Calculated properties

rev-vdW-DF2 run on SiH(CH3)3* → SiH(CH3)2* + CH3* on Ir(111) precovered with 7.8 Cl atoms/nm², simulation cell of 1.03 nm² in the surface plane (remark: the saddle has no imaginary mode on a rigid slab; the layer rearranges into a higher form than its reference, and a lower one may exist; the search may have missed a lower arrangement of the layer; the saddle is mainly another motion than the bond's breaking) finished: C-Si distance in the transition state (breaking bond) = 3.10 Å, net Bader charge on the adsorbate in the transition state = 0.42 e, zero-point correction to the forward barrier = 0.01 eV
rev-vdW-DF2 run on the reaction SiF2CH3* → CH3* + SiF2* on Mo/Si-terminated tetragonal MoSi2(110) finished: C-Si distance in the transition state (breaking bond) = 2.20 Å, magnitude of the transition state's imaginary frequency (rigid slab) = 203 cm-1, net Bader charge on the adsorbate in the transition state = -0.48 e, zero-point correction to the forward barrier = -0.04 eV